Simulation summary

Formula; System; Theory; Remark; Result
H-covered Si(001)-2×1; "reaction GeH4(g) + H* → GeH3* + H2(g) (exchange with a surface group; the molecule's Ge atom gives one of its own H atoms to the leaving group, and takes the surface's) at a surface Si atom, 2.36 nm² cell"; RPBE//r²SCAN+rVV10; not checked against measurements; "activation barrier (from the adsorbed state) 1.99 eV; transition-state energy (relative to the separated reactants) 2.17 eV; reverse barrier (from the adsorbed products) 2.26 eV; overall barrier (largest rise from any state to a later one, desorption included) 2.17 eV"
α-quartz SiO2(10-10) with 7.6 vicinal silanols per nm²; reaction O-H* + HfCl4 → O-HfCl3* + HCl (first ligand exchange), 1.31 nm² cell; r²SCAN+rVV10; "this method missed its lab check on barriers; a lower path may exist"; "activation barrier (from the adsorbed state) 0.74 eV; transition-state energy (relative to the separated reactants) -0.27 eV; reverse barrier (from the adsorbed products) 0.06 eV; overall barrier (largest rise from any state to a later one, desorption included) 0.74 eV"
Si0.5Ge0.5(100)-(2×1), with one H on each dimer atom; "etch step (*Si)GeH3 → *SiH + GeH2(g) (GeH2 leaving; once the site has reacted with 2 H2), at the Ge that starts bonded to H at 1.53, H at 1.53, H at 1.54 and Si at 2.39 Å, whose 1.53 Å bond breaks, whose 2.39 Å bond breaks, 1.22 nm² cell"; HSE06-D3(BJ)//r²SCAN+rVV10; "r2SCAN+rVV10 missed its lab check on barriers; a lower path may exist; one random arrangement of the alloy; the products lie above the transition state; the saddle covers only part of the step"; "activation barrier 1.38 eV; overall barrier (largest rise from any state to a later one, desorption included) 2.17 eV"